Computed values

r²SCAN+SOC gives the (101) surface of tungsten germanide (WGe2) in I4/mmm, no. 139 (d_slab = 6.1 Å) an electronic density of states near the Fermi level (within about 0.2 eV) of 0.617 states/eV per atom.